Calculated properties

1. ZrNbAl6 in Fm-3m: r2SCAN E_f -0.40 eV/atom
2. lithium scandium silver boride Li2ScAg11B4 in P-3m1, no. 164, spin-orbit: if heavy: r2SCAN 300 K resistivity of 8-nm-wide square nanowires from r2SCAN, corrected for spin-orbit interaction where applicable 8.1 μΩ cm
3. Ag2CdNiO4 in P2/c: r2SCAN+U magnetic moment 0.00 μ_B/atom
4. lithium copper vanadium sulfide Li2CuVS4 in P222, no. 16: r2SCAN lattice thermal conductivity along the most conductive direction at room temperature (BTE, r2SCAN) 9.48 W/m-K